Relaxed structures from a DFT study of interstitial O near the interface of SiO2 on 4H-SiC(11-20)

They can include metastable forms and reference structures, such as a clean host or a free molecule. Learned potentials proposed many of the starting structures, and made any amorphous part.

A periodic cell (C80H4O58Si106, charge -1, net moment 1 μB), relaxed in r2SCAN:
248
Lattice="10.6618 0 0 0 10.0772 0 0.455 0.5969 26.1351" pbc="T T T"
C 8.103 2.132 0.513
Si 2.801 0.173 0.616
C 2.805 2.094 0.6
C 4.55 7.089 0.64
Si 6.342 7.639 0.642
C 6.418 9.535 0.593
Si 8.12 0.228 0.696
Si 4.572 5.198 0.701
C 10.049 7.239 0.72
C 1.084 9.529 0.745
Si 1.007 2.648 0.765
Si 6.329 2.74 0.754
C 0.93 4.546 0.77
C 6.338 4.612 0.801
Si 9.92 5.37 0.771
Si 1.172 7.685 0.876
Si 5.45 0.164 2.146
Si 9.017 2.744 2.127
Si 0.124 0.186 2.211
C 5.461 2.053 2.242
Si 3.694 2.683 2.181
C 3.686 4.567 2.225
C 7.271 7.123 2.201
Si 3.722 7.725 2.234
Si 9.048 7.786 2.216
C 3.678 9.629 2.182
C 9.013 9.673 2.214
C 0.113 2.069 2.255
C 9.028 4.636 2.254
Si 1.913 5.177 2.276
Si 7.25 5.239 2.293
C 1.985 7.047 2.355
Si 2.806 0.179 3.737
Si 8.132 0.208 3.747
C 2.797 2.071 3.732
C 8.134 2.101 3.707
Si 6.385 7.745 3.749
C 1.032 9.622 3.746
C 6.361 9.629 3.708
Si 1.015 2.692 3.784
Si 6.353 2.694 3.77
C 1.022 4.574 3.804
C 6.354 4.585 3.797
Si 4.582 5.212 3.768
Si 9.915 5.226 3.792
C 4.617 7.111 3.757
C 9.92 7.128 3.765
Si 1.041 7.732 3.809
Si 0.141 0.179 5.294
Si 5.472 0.177 5.274
C 0.134 2.07 5.31
C 5.47 2.071 5.301
Si 3.691 2.693 5.285
Si 9.022 2.704 5.28
C 3.696 4.584 5.302
C 9.027 4.592 5.315
Si 1.921 5.213 5.327
Si 7.25 5.219 5.323
C 1.931 7.109 5.329
C 7.262 7.116 5.291
Si 3.709 7.734 5.295
Si 9.033 7.745 5.304
C 3.697 9.623 5.276
C 9.021 9.636 5.285
Si 2.811 0.176 6.826
Si 8.139 0.182 6.833
C 2.805 2.07 6.821
C 8.135 2.076 6.82
Si 6.358 2.696 6.845
Si 4.59 5.214 6.844
C 4.598 7.109 6.823
C 9.926 7.117 6.837
Si 6.372 7.737 6.832
C 1.033 9.624 6.826
C 6.363 9.625 6.816
Si 1.027 2.695 6.85
C 1.034 4.583 6.856
C 6.364 4.585 6.851
Si 9.921 5.22 6.85
Si 1.042 7.735 6.855
C 5.471 2.071 8.38
C 10.8 2.072 8.383
Si 3.693 2.691 8.369
Si 9.025 2.699 8.372
C 3.704 4.58 8.377
C 9.036 4.588 8.376
Si 1.929 5.212 8.396
Si 7.26 5.216 8.387
C 1.936 7.108 8.378
C 7.267 7.112 8.363
Si 3.711 7.73 8.364
Si 9.042 7.739 8.382
C 3.701 9.619 8.36
C 9.028 9.628 8.37
Si 5.477 10.253 8.37
Si 10.805 10.256 8.37
C 2.801 2.062 9.891
C 8.133 2.076 9.902
Si 1.025 2.691 9.936
Si 6.358 2.695 9.932
C 1.044 4.577 9.928
C 6.377 4.584 9.921
Si 4.6 5.207 9.921
Si 9.933 5.218 9.915
C 4.613 7.102 9.879
C 9.942 7.114 9.911
Si 1.052 7.731 9.92
Si 6.389 7.734 9.907
C 1.032 9.623 9.895
C 6.369 9.624 9.904
Si 2.81 10.246 9.909
Si 8.142 10.258 9.921
Si 3.68 2.68 11.433
Si 9.017 2.703 11.448
C 9.057 4.594 11.44
C 1.954 7.085 11.432
C 7.31 7.114 11.427
Si 3.727 7.712 11.414
C 3.719 9.604 11.433
Si 10.787 10.271 11.445
C 5.457 2.072 11.47
C 10.783 2.08 11.475
C 3.715 4.56 11.453
Si 1.944 5.192 11.481
Si 7.28 5.215 11.459
Si 9.08 7.749 11.468
C 9.023 9.633 11.462
Si 5.478 10.258 11.453
C 1.13 9.553 12.792
C 2.746 2.037 12.91
C 4.694 7.036 12.863
Si 6.422 7.751 12.944
C 8.097 2.067 12.957
Si 6.351 2.693 13.033
C 6.4 4.577 13.006
Si 4.623 5.158 13.002
Si 9.974 5.254 12.97
C 9.979 7.144 13.015
Si 1.102 7.731 13
C 6.342 9.642 12.986
Si 2.806 10.243 12.983
Si 8.135 10.255 13.026
Si 0.995 2.671 13.061
C 1.091 4.593 13.052
Si 3.578 2.597 14.439
Si 8.962 2.801 14.409
C 9.059 4.655 14.439
Si 3.898 7.673 14.352
Si 7.322 5.316 14.485
C 2.146 7.176 14.462
C 7.283 7.175 14.49
C 3.743 9.515 14.469
C 5.369 2.037 14.562
C 10.694 2.082 14.597
C 3.75 4.493 14.593
Si 2.015 5.317 14.599
Si 9.058 7.723 14.583
C 8.892 9.596 14.605
Si 5.461 10.221 14.578
H 8.078 9.79 15.315
Si 10.274 0.417 15.438
H 2.867 2.077 15.623
O 0.59 9.231 15.636
O 4.765 7.229 15.7
O 10.883 2.906 15.792
O 6.458 5.004 15.835
O 3.089 9.444 15.799
O 8.285 2.47 15.851
O 5.456 2.677 15.884
O 1.026 5.22 15.869
Si 10.049 5.246 15.939
O 9.681 6.882 15.878
Si 1.854 8.319 15.899
O 6.157 9.447 15.857
Si 5.022 4.278 15.993
Si 6.292 7.796 15.957
O 9.991 0.976 16.932
Si 9.53 2.646 16.976
O 9.598 4.377 17.209
O 1.739 7.561 17.31
O 6.908 7.452 17.421
O 4.455 4.603 17.462
O 8.914 2.501 18.491
Si 1.774 7.74 18.904
Si 7.172 8.084 18.897
O 8.622 8.804 18.938
Si 4.609 4.221 19.014
O 3.348 8 19.203
O 5.887 9.045 19.163
O 3.918 2.807 19.28
O 0.662 8.853 19.3
O 6.161 4.12 19.441
O 3.714 10.413 19.576
O 1.462 6.414 19.794
Si 4.421 9.012 19.835
O 3.851 5.306 19.927
Si 9.866 9.229 19.9
Si 9.138 2.167 20.007
O 7.188 7.027 20.118
O 9.753 0.706 20.241
Si 3.264 1.704 20.226
O 1.671 1.924 20.253
O 7.69 2.301 20.729
O 10.139 3.199 20.771
Si 6.815 3.641 20.847
Si 2.521 5.659 20.77
Si 0.97 2.95 21.287
O 1.793 4.346 21.355
O 7.702 4.853 21.417
O 9.754 8.513 21.351
O 4.575 8.663 21.409
Si 7.184 6.361 21.588
O 3.698 1.713 21.784
O 5.634 3.384 21.907
O 3.032 6.584 22.013
O 5.682 6.408 22.197
Si 4.403 7.379 22.373
Si 4.923 2.188 22.699
O 8.16 7.041 22.685
O 1.019 2.303 22.791
Si 9.017 8.405 22.768
O 5.9 0.947 22.963
O 8.001 9.609 23.113
Si 7.189 0.685 23.896
O 8.076 2.044 23.931
O 4.388 7.913 23.897
O 10.149 8.316 23.935
O 10.041 3.791 24.043
O 4.427 2.764 24.111
Si 0.856 3.146 24.153
O 2.208 4.054 24.347
O 7.591 4.578 24.426
Si 8.644 3.321 24.736
Si 3.607 3.664 25.14
O 7.447 7.432 25.445
Si 3.957 8.366 25.368
Si 10.31 8.996 25.382
O 6.476 10.48 25.359
O 4.329 5.082 25.516
Si 7.768 5.811 25.492
O 0.978 9.968 25.514
O 3.87 10.004 25.478
O 9.159 10.131 25.515
O 0.757 2.465 25.628
H 6.016 2.899 25.723
O 9.378 5.668 25.669
O 2.471 7.753 25.695
H 1.91 5.536 26.032

A periodic cell (C80H4O58Si106), relaxed in r2SCAN:
248
Lattice="10.6618 0 0 0 10.0772 0 0.455 0.5969 26.1351" pbc="T T T"
C 8.097 2.14 0.511
Si 2.796 0.18 0.614
C 2.79 2.101 0.606
C 4.546 7.094 0.638
Si 6.338 7.647 0.639
C 6.415 9.542 0.592
Si 8.116 0.236 0.693
Si 4.565 5.202 0.694
C 10.044 7.247 0.716
C 1.08 9.536 0.743
Si 0.995 2.654 0.759
Si 6.323 2.748 0.752
C 0.925 4.553 0.76
C 6.332 4.62 0.8
Si 9.916 5.378 0.765
Si 1.166 7.693 0.875
Si 5.448 0.172 2.143
Si 9.013 2.753 2.123
Si 0.122 0.193 2.208
C 0.106 2.076 2.249
C 5.456 2.061 2.24
Si 3.689 2.691 2.178
C 3.683 4.574 2.22
C 7.269 7.13 2.199
Si 3.72 7.732 2.231
Si 9.045 7.795 2.212
C 3.676 9.636 2.18
C 9.011 9.681 2.211
C 9.026 4.645 2.25
Si 1.911 5.185 2.267
Si 7.248 5.247 2.289
C 1.982 7.054 2.353
Si 2.807 0.187 3.733
Si 8.131 0.216 3.743
C 2.797 2.079 3.731
C 8.133 2.109 3.705
Si 6.385 7.753 3.745
C 1.033 9.63 3.744
C 6.362 9.637 3.707
Si 1.015 2.701 3.772
Si 6.353 2.703 3.765
C 1.022 4.582 3.797
C 6.354 4.593 3.795
Si 4.583 5.221 3.761
Si 9.915 5.235 3.785
C 4.617 7.12 3.755
C 9.92 7.137 3.763
Si 1.041 7.74 3.805
Si 0.145 0.188 5.288
Si 5.476 0.186 5.269
C 0.137 2.078 5.298
C 5.474 2.079 5.299
Si 3.696 2.702 5.276
Si 9.026 2.713 5.271
C 3.699 4.593 5.298
C 9.03 4.6 5.312
Si 1.925 5.223 5.315
Si 7.253 5.228 5.316
C 1.934 7.118 5.327
C 7.264 7.124 5.29
Si 3.711 7.743 5.29
Si 9.035 7.754 5.3
C 3.701 9.631 5.274
C 9.024 9.645 5.285
Si 2.817 0.185 6.82
Si 8.145 0.19 6.83
C 2.813 2.08 6.816
C 8.142 2.085 6.816
Si 1.035 2.705 6.825
Si 6.366 2.704 6.836
C 1.041 4.594 6.847
C 6.371 4.594 6.848
Si 4.597 5.224 6.834
Si 9.928 5.229 6.841
C 4.602 7.118 6.823
C 9.93 7.126 6.839
Si 6.377 7.745 6.827
C 1.039 9.633 6.826
C 6.37 9.633 6.817
Si 1.046 7.746 6.851
C 0.15 2.082 8.353
C 5.484 2.079 8.376
Si 3.708 2.701 8.355
Si 9.037 2.706 8.357
C 3.714 4.59 8.373
C 9.044 4.596 8.374
Si 1.94 5.228 8.378
Si 7.268 5.225 8.378
C 1.941 7.121 8.38
C 7.272 7.12 8.366
Si 3.717 7.741 8.359
Si 9.047 7.748 8.381
C 3.71 9.629 8.359
C 9.037 9.637 8.376
Si 0.154 10.265 8.367
Si 5.486 10.261 8.366
C 2.824 2.072 9.883
C 8.144 2.081 9.897
Si 1.048 2.706 9.876
Si 6.373 2.702 9.918
C 1.06 4.596 9.914
C 6.387 4.59 9.919
Si 4.61 5.219 9.911
Si 9.946 5.229 9.903
C 4.616 7.111 9.885
C 9.947 7.124 9.92
Si 1.059 7.749 9.919
Si 6.392 7.741 9.904
C 1.042 9.634 9.902
C 6.379 9.63 9.909
Si 2.823 10.254 9.904
Si 8.153 10.261 9.923
C 10.799 2.087 11.381
Si 3.707 2.691 11.42
Si 9.047 2.71 11.411
C 9.068 4.6 11.44
Si 7.288 5.222 11.448
C 7.31 7.117 11.435
Si 3.731 7.727 11.417
C 3.727 9.616 11.439
C 5.493 2.076 11.473
C 3.728 4.573 11.451
Si 1.957 5.226 11.459
C 1.95 7.123 11.454
Si 9.08 7.753 11.472
C 9.039 9.636 11.477
Si 5.491 10.258 11.455
Si 10.815 10.273 11.463
C 2.766 2.045 12.893
Si 1.034 2.701 12.881
C 4.685 7.039 12.885
Si 6.42 7.749 12.95
C 1.067 9.647 12.924
C 8.172 2.054 12.964
Si 6.381 2.69 13.029
C 1.101 4.603 13.017
C 6.418 4.574 13.008
Si 4.629 5.159 13.003
Si 9.993 5.259 12.951
C 9.972 7.146 13.041
Si 1.085 7.794 13.027
C 6.36 9.64 13
Si 2.785 10.245 12.974
Si 8.161 10.233 13.043
Si 3.594 2.584 14.433
Si 8.957 2.795 14.413
Si 3.868 7.673 14.369
C 5.409 2.033 14.544
C 10.9 2.062 14.504
C 9.089 4.62 14.45
Si 7.316 5.309 14.483
C 2.098 7.175 14.503
C 7.289 7.168 14.508
C 3.727 9.517 14.461
C 3.758 4.483 14.603
Si 2.014 5.287 14.587
Si 9.06 7.708 14.612
Si 5.454 10.214 14.576
C 8.903 9.601 14.68
O 1.031 2.617 15.357
H 8.064 9.758 15.369
Si 10.294 0.425 15.494
H 3.079 1.948 15.653
O 4.748 7.23 15.713
O 8.224 2.421 15.819
O 6.481 4.989 15.847
O 0.999 5.069 15.843
O 3.023 9.474 15.765
O 5.506 2.672 15.86
Si 10.05 5.21 15.932
O 9.678 6.824 15.918
O 6.151 9.441 15.863
Si 5.033 4.261 16.003
Si 6.273 7.789 15.97
Si 1.822 8.325 15.951
O 0.534 9.275 15.991
O 10.094 1.257 16.92
Si 9.181 2.594 17.148
O 9.694 4.154 17.127
O 1.776 7.479 17.32
O 6.894 7.43 17.425
O 4.496 4.57 17.48
O 8.514 2.452 18.581
Si 1.773 7.725 18.911
Si 7.159 8.056 18.906
O 8.617 8.772 18.91
Si 4.596 4.2 19.044
O 3.336 8.012 19.21
O 5.886 9.022 19.181
O 3.847 2.817 19.297
O 0.643 8.841 19.264
O 6.138 4.051 19.504
O 3.74 10.424 19.575
O 1.449 6.415 19.811
O 3.845 5.317 19.921
Si 4.415 9.012 19.853
Si 9.852 9.205 19.885
Si 9.016 2.135 20.08
O 7.2 6.99 20.112
O 9.697 0.699 20.151
Si 3.234 1.688 20.242
O 1.635 1.87 20.259
O 10.108 3.184 20.66
Si 2.511 5.646 20.775
O 7.646 2.281 20.916
Si 6.76 3.631 20.947
Si 0.928 2.933 21.251
O 1.762 4.321 21.305
O 9.75 8.538 21.348
O 4.549 8.659 21.422
O 7.678 4.843 21.456
Si 7.177 6.361 21.604
O 3.664 1.698 21.799
O 5.558 3.409 21.978
O 3.023 6.558 22.023
O 5.673 6.415 22.193
Si 4.385 7.371 22.387
Si 4.877 2.166 22.735
O 8.161 7.056 22.676
O 0.948 2.317 22.763
Si 9.012 8.422 22.772
O 5.884 0.943 22.962
O 7.996 9.628 23.1
Si 7.177 0.694 23.898
O 8.058 2.056 23.933
O 4.377 7.907 23.903
O 10.148 8.33 23.929
O 10.021 3.808 24.038
Si 0.834 3.156 24.14
O 4.383 2.708 24.154
O 2.198 4.049 24.321
O 7.578 4.59 24.424
Si 8.63 3.333 24.74
Si 3.584 3.664 25.149
O 7.442 7.442 25.44
Si 3.95 8.372 25.373
Si 10.306 9.007 25.382
O 6.468 10.482 25.357
O 4.321 5.079 25.508
Si 7.761 5.82 25.492
O 0.974 9.979 25.512
O 3.864 10.01 25.476
O 9.152 10.14 25.508
O 0.746 2.475 25.616
H 6.012 2.907 25.72
O 9.37 5.677 25.666
O 2.463 7.759 25.695
H 1.903 5.543 26.022

A periodic cell (C80H4O58Si106, charge -2), relaxed in r2SCAN:
248
Lattice="10.6618 0 0 0 10.0772 0 0.455 0.5969 26.1351" pbc="T T T"
C 8.105 2.119 0.519
Si 2.808 0.159 0.617
C 2.828 2.083 0.574
C 4.552 7.084 0.65
C 6.42 9.525 0.617
Si 8.121 0.216 0.716
Si 4.573 5.194 0.719
C 10.052 7.226 0.737
Si 6.344 7.63 0.663
Si 1.022 2.637 0.758
Si 6.331 2.731 0.769
C 0.934 4.534 0.771
C 6.339 4.603 0.812
Si 9.922 5.357 0.784
C 1.088 9.518 0.751
Si 1.177 7.674 0.886
Si 9.023 2.734 2.139
Si 0.13 0.175 2.225
Si 5.451 0.154 2.166
Si 3.699 2.673 2.184
C 3.687 4.557 2.234
C 7.272 7.113 2.216
Si 3.721 7.717 2.249
Si 9.05 7.775 2.236
C 3.677 9.622 2.189
C 9.017 9.663 2.226
C 5.464 2.043 2.253
C 0.123 2.06 2.251
C 9.03 4.625 2.264
Si 1.913 5.166 2.288
Si 7.25 5.229 2.309
C 1.985 7.037 2.366
C 2.797 2.063 3.733
C 8.137 2.092 3.715
C 6.36 9.62 3.721
Si 2.805 0.171 3.752
Si 8.132 0.198 3.764
Si 1.015 2.684 3.795
Si 6.353 2.686 3.786
C 1.02 4.566 3.813
C 6.352 4.576 3.808
Si 4.58 5.203 3.786
Si 9.913 5.217 3.81
C 4.614 7.104 3.768
C 9.918 7.119 3.778
Si 1.04 7.722 3.828
Si 6.383 7.736 3.769
C 1.031 9.613 3.759
Si 0.139 0.171 5.318
Si 5.469 0.17 5.294
C 0.133 2.062 5.319
C 5.467 2.063 5.311
Si 3.688 2.687 5.299
Si 9.021 2.696 5.299
C 3.691 4.577 5.314
C 9.022 4.584 5.327
Si 1.916 5.206 5.347
Si 7.245 5.211 5.343
C 1.925 7.103 5.344
C 7.257 7.108 5.304
Si 3.703 7.727 5.316
Si 9.029 7.737 5.323
C 3.692 9.617 5.288
C 9.018 9.628 5.297
Si 2.804 0.17 6.849
C 2.8 2.065 6.83
C 8.131 2.069 6.832
C 4.589 7.104 6.838
C 9.919 7.109 6.846
C 1.026 9.619 6.849
C 6.357 9.619 6.829
Si 8.134 0.174 6.853
Si 1.022 2.689 6.872
Si 6.353 2.689 6.864
C 1.028 4.578 6.87
C 6.357 4.579 6.863
Si 4.582 5.209 6.866
Si 9.914 5.213 6.872
Si 1.035 7.729 6.884
Si 6.364 7.73 6.853
C 5.464 2.066 8.39
C 10.795 2.068 8.401
Si 3.686 2.689 8.389
Si 9.019 2.691 8.396
C 3.694 4.577 8.39
C 9.026 4.58 8.39
Si 1.918 5.213 8.423
Si 7.25 5.212 8.41
C 1.923 7.108 8.401
C 7.255 7.107 8.374
Si 3.697 7.726 8.393
Si 9.035 7.73 8.4
C 3.69 9.616 8.375
C 9.021 9.62 8.38
Si 5.466 10.247 8.391
Si 10.799 10.248 8.412
C 2.794 2.061 9.904
C 8.124 2.062 9.917
C 1.036 4.581 9.949
C 6.363 4.578 9.934
Si 4.585 5.212 9.946
Si 9.924 5.213 9.941
C 4.591 7.102 9.902
C 9.934 7.106 9.908
Si 6.365 7.728 9.927
C 1.021 9.623 9.938
C 6.353 9.62 9.917
Si 2.797 10.242 9.938
Si 8.134 10.243 9.94
Si 1.02 2.694 9.965
Si 6.351 2.69 9.95
Si 1.047 7.728 9.977
C 7.293 7.106 11.419
C 5.451 2.073 11.48
C 10.781 2.078 11.502
Si 3.673 2.688 11.452
Si 9.011 2.69 11.467
C 3.698 4.57 11.469
C 9.036 4.567 11.452
Si 1.929 5.244 11.511
Si 7.266 5.213 11.479
C 1.922 7.123 11.496
Si 3.696 7.71 11.466
Si 9.059 7.72 11.471
C 3.689 9.606 11.456
C 9.02 9.617 11.462
Si 10.8 10.249 11.515
Si 5.45 10.253 11.473
C 2.745 2.032 12.916
C 4.717 7.04 12.882
C 8.089 2.053 12.979
Si 6.346 2.7 13.046
C 6.389 4.58 13.028
Si 4.609 5.174 13.019
Si 9.945 5.229 12.991
C 9.904 7.074 12.965
Si 6.433 7.746 12.96
C 1.003 9.642 13.046
C 6.324 9.639 12.987
Si 2.768 10.217 13.01
Si 8.106 10.232 13.017
Si 1.027 2.738 13.057
C 1.081 4.617 13.059
Si 1.009 7.742 13.216
Si 3.582 2.579 14.443
Si 8.976 2.736 14.431
Si 3.941 7.668 14.412
C 10.719 2.093 14.55
C 9.024 4.589 14.489
Si 7.313 5.345 14.511
C 2.273 7.133 14.493
C 7.317 7.198 14.494
C 3.744 9.507 14.486
C 8.98 9.625 14.514
C 5.377 2.035 14.569
C 3.731 4.471 14.598
Si 1.996 5.347 14.622
Si 5.459 10.216 14.588
Si 10.716 10.281 14.602
Si 9.178 7.733 14.665
O 10.866 7.95 14.977
H 8.435 10.028 15.373
H 2.892 2.043 15.632
O 0.891 5.171 15.824
O 4.833 7.248 15.75
Si 1.595 8.444 15.846
O 3.071 9.38 15.775
O 0.356 2.542 15.942
O 5.492 2.692 15.887
O 6.45 5.008 15.867
O 6.221 9.482 15.852
O 8.47 2.288 15.957
Si 5.004 4.287 15.969
Si 9.929 5.279 15.989
Si 6.352 7.828 15.953
O 0.779 9.947 16.021
O 9.265 6.736 16.116
Si 9.708 2.746 16.924
O 9.601 4.332 17.29
O 1.535 7.695 17.31
O 4.363 4.609 17.419
O 6.917 7.514 17.46
O 9.711 1.959 18.32
Si 1.702 7.841 18.877
Si 7.16 8.158 18.913
Si 4.555 4.293 18.968
O 8.604 8.911 19
O 3.299 8.036 19.169
O 5.857 9.103 19.174
O 4.074 2.801 19.295
O 6.111 4.389 19.38
O 0.647 8.972 19.409
O 3.661 10.429 19.636
O 1.381 6.517 19.792
Si 4.384 9.025 19.822
Si 9.318 2.104 19.87
O 3.707 5.298 19.886
Si 9.837 9.237 20.015
O 7.768 2.485 20.092
Si 3.311 1.766 20.232
O 1.729 2.066 20.224
O 7.19 7.126 20.165
O 9.664 0.681 20.523
Si 6.89 3.719 20.625
O 10.155 3.221 20.689
Si 2.428 5.743 20.754
Si 0.974 3.026 21.276
O 7.748 4.883 21.333
O 1.686 4.465 21.404
O 9.717 8.406 21.397
O 4.572 8.649 21.392
Si 7.167 6.365 21.582
O 5.849 3.236 21.748
O 3.72 1.81 21.799
O 2.999 6.626 21.999
O 5.645 6.359 22.16
Si 4.394 7.372 22.36
Si 5.011 2.221 22.654
O 1.004 2.332 22.757
O 8.094 7.005 22.751
Si 8.98 8.352 22.818
O 5.893 0.925 22.993
O 7.987 9.58 23.144
Si 7.187 0.667 23.923
O 8.077 2.029 23.929
O 4.398 7.893 23.894
O 4.551 2.921 24.027
O 10.125 8.276 23.971
Si 0.863 3.143 24.145
O 10.041 3.781 24.05
O 2.232 4.026 24.33
O 7.594 4.564 24.436
Si 8.645 3.305 24.748
Si 3.646 3.671 25.115
Si 3.964 8.35 25.369
Si 10.303 8.979 25.407
O 6.475 10.479 25.385
O 4.32 5.101 25.529
Si 7.769 5.799 25.503
O 7.45 7.423 25.464
O 0.971 9.955 25.522
O 3.872 9.99 25.473
O 9.153 10.119 25.528
O 0.77 2.455 25.616
H 6.019 2.892 25.737
O 9.379 5.659 25.679
O 2.474 7.744 25.699
H 1.916 5.531 26.038

A periodic cell (C80H4O58Si106, charge -1, net moment 1 μB), relaxed in r2SCAN:
248
Lattice="10.6618 0 0 0 10.0772 0 0.455 0.5969 26.1351" pbc="T T T"
C 8.103 2.124 0.516
Si 2.818 0.169 0.607
C 2.84 2.093 0.556
C 6.424 9.536 0.647
Si 8.125 0.226 0.725
Si 1.031 2.642 0.748
Si 4.579 5.207 0.711
C 4.564 7.095 0.651
C 10.064 7.232 0.734
Si 6.355 7.638 0.665
C 1.099 9.524 0.742
Si 6.333 2.741 0.765
C 0.943 4.54 0.756
C 6.344 4.613 0.805
Si 9.93 5.363 0.769
Si 1.19 7.679 0.872
Si 9.033 2.739 2.126
Si 0.142 0.18 2.214
Si 5.462 0.158 2.178
C 5.473 2.047 2.25
C 0.134 2.064 2.242
Si 3.71 2.678 2.17
C 3.698 4.561 2.226
C 7.287 7.118 2.214
Si 3.733 7.724 2.242
Si 9.063 7.78 2.23
C 3.688 9.628 2.181
C 9.031 9.667 2.226
C 9.04 4.629 2.251
Si 1.925 5.17 2.271
Si 7.262 5.234 2.298
C 1.999 7.04 2.351
Si 2.818 0.174 3.736
C 2.81 2.066 3.721
C 8.15 2.094 3.706
C 1.046 9.614 3.746
C 6.376 9.622 3.725
Si 8.147 0.201 3.758
Si 1.029 2.686 3.779
Si 6.368 2.689 3.775
C 1.034 4.567 3.797
C 6.367 4.579 3.799
Si 4.595 5.205 3.771
Si 9.927 5.218 3.793
C 4.631 7.106 3.759
C 9.935 7.119 3.769
Si 1.055 7.724 3.807
Si 6.398 7.738 3.761
Si 0.156 0.17 5.298
Si 5.487 0.17 5.284
C 0.149 2.061 5.304
C 5.484 2.063 5.302
Si 3.706 2.687 5.28
Si 9.038 2.696 5.282
C 3.709 4.577 5.3
C 9.039 4.582 5.313
Si 1.934 5.205 5.322
Si 7.264 5.21 5.326
C 1.945 7.101 5.321
C 7.276 7.106 5.296
Si 3.722 7.727 5.299
Si 9.046 7.735 5.308
C 3.711 9.616 5.271
C 9.037 9.627 5.288
Si 2.826 0.167 6.821
Si 8.155 0.171 6.836
C 2.821 2.062 6.814
C 8.151 2.065 6.821
Si 1.043 2.685 6.846
Si 6.374 2.687 6.848
C 1.047 4.572 6.846
C 6.378 4.575 6.85
Si 4.604 5.207 6.844
Si 9.935 5.208 6.849
C 4.611 7.101 6.825
C 9.939 7.104 6.834
Si 1.055 7.726 6.846
Si 6.384 7.727 6.837
C 1.048 9.615 6.828
C 6.379 9.615 6.819
C 3.719 9.61 8.344
C 0.155 2.059 8.379
C 5.489 2.06 8.379
Si 3.712 2.686 8.363
Si 9.042 2.684 8.375
C 3.719 4.574 8.373
C 9.047 4.572 8.372
Si 1.943 5.203 8.383
Si 7.272 5.205 8.388
C 1.948 7.098 8.357
C 7.276 7.1 8.364
Si 3.725 7.721 8.374
Si 9.05 7.723 8.378
C 9.046 9.613 8.366
Si 0.16 10.244 8.379
Si 5.494 10.242 8.371
C 2.825 2.056 9.882
C 8.153 2.054 9.908
Si 1.048 2.678 9.927
Si 6.378 2.682 9.932
C 1.056 4.564 9.91
C 6.39 4.569 9.918
Si 4.615 5.208 9.923
Si 9.944 5.199 9.91
C 4.621 7.097 9.895
C 9.946 7.094 9.9
Si 1.063 7.721 9.891
Si 6.392 7.72 9.914
C 1.054 9.613 9.906
C 6.387 9.612 9.901
Si 2.834 10.236 9.889
Si 8.163 10.235 9.918
Si 3.714 2.688 11.422
C 9.059 4.562 11.435
Si 1.965 5.202 11.442
C 1.964 7.091 11.375
C 7.29 7.099 11.439
C 3.727 9.597 11.393
C 9.064 9.601 11.444
C 5.488 2.064 11.472
C 10.808 2.053 11.472
Si 9.04 2.675 11.45
C 3.734 4.571 11.451
Si 7.28 5.207 11.46
Si 3.744 7.704 11.471
Si 9.069 7.711 11.458
Si 5.497 10.243 11.453
Si 10.833 10.235 11.47
C 2.78 2.024 12.879
Si 1.121 7.721 12.91
Si 2.828 10.226 12.927
C 8.133 2.028 12.985
Si 1.06 2.697 13.007
Si 6.377 2.696 13.033
C 1.104 4.565 12.988
C 6.404 4.579 13.009
Si 4.615 5.221 13.023
Si 9.985 5.202 12.952
C 4.603 7.089 12.998
C 9.998 7.08 12.975
Si 6.351 7.727 12.974
C 1.064 9.603 13.01
C 6.407 9.624 12.966
Si 8.177 10.198 13.001
C 3.877 9.598 14.259
Si 3.622 2.543 14.416
Si 9.026 2.716 14.425
C 2.096 7.084 14.353
C 10.774 2.051 14.534
C 9.071 4.583 14.464
Si 2.032 5.221 14.516
Si 7.325 5.299 14.486
C 7.318 7.155 14.465
Si 9.087 7.658 14.53
C 9.118 9.524 14.507
Si 5.537 10.229 14.54
C 5.421 2.039 14.56
C 3.757 4.437 14.566
Si 10.819 10.238 14.564
Si 3.697 7.897 14.881
O 0.996 7.587 15.19
H 8.591 9.896 15.394
H 2.922 2.005 15.601
O 6.479 4.967 15.85
O 0.988 5.097 15.771
O 4.917 7.174 15.765
O 6.261 9.453 15.807
O 0.417 2.508 15.921
O 5.495 2.681 15.886
Si 10.03 5.29 15.915
O 9.496 6.828 15.94
O 8.535 2.29 15.958
Si 5.011 4.279 15.965
Si 6.398 7.804 15.954
O 0.758 9.927 16.075
Si 1.455 8.509 16.446
O 3.034 8.518 16.39
Si 9.779 2.768 16.914
O 9.674 4.376 17.228
O 4.334 4.63 17.385
O 7.051 7.505 17.427
O 0.923 7.754 17.769
O 9.814 2.011 18.326
Si 7.126 8.141 18.913
Si 4.393 4.432 18.97
O 8.489 9.038 19.033
O 5.699 8.898 19.086
O 3.91 2.958 19.349
Si 1.415 7.981 19.277
O 3.013 8.208 19.311
O 5.917 4.599 19.467
O 3.826 0.474 19.635
O 3.45 5.487 19.735
O 0.51 9.244 19.737
Si 9.256 2.252 19.823
O 7.729 2.744 19.784
Si 4.286 9.041 19.842
Si 9.618 9.417 20.148
O 1.158 6.682 20.216
O 7.248 7.146 20.183
Si 3.274 1.816 20.26
O 1.668 1.987 20.255
O 9.351 0.855 20.605
Si 6.813 3.812 20.554
O 10.142 3.295 20.681
Si 2.336 5.778 20.87
Si 0.939 2.993 21.291
O 7.716 4.89 21.329
O 1.718 4.401 21.422
O 4.504 8.65 21.402
O 9.493 8.523 21.465
Si 7.174 6.377 21.597
O 5.884 3.134 21.665
O 3.664 1.872 21.829
O 5.641 6.377 22.129
O 3.029 6.559 22.111
Si 4.398 7.377 22.39
Si 4.992 2.243 22.646
O 0.95 2.299 22.767
O 8.074 6.958 22.814
Si 8.875 8.353 22.921
O 5.811 0.925 23.042
O 7.842 9.525 23.276
O 8.033 2.026 23.929
O 4.452 7.912 23.91
Si 7.105 0.689 23.975
O 4.589 3.024 23.991
O 10.093 8.289 23.988
O 10.024 3.768 24.051
Si 0.844 3.127 24.15
O 2.22 4.006 24.314
O 7.587 4.565 24.435
Si 8.625 3.298 24.743
Si 3.646 3.697 25.099
Si 3.979 8.361 25.374
Si 10.305 8.995 25.418
O 4.3 5.132 25.527
Si 7.775 5.806 25.495
O 7.461 7.433 25.469
O 0.981 9.958 25.513
O 3.873 9.999 25.463
O 9.161 10.137 25.539
O 6.436 10.544 25.452
O 0.763 2.451 25.624
H 6.011 2.922 25.735
O 9.386 5.668 25.665
O 2.489 7.75 25.686
H 1.922 5.537 26.022
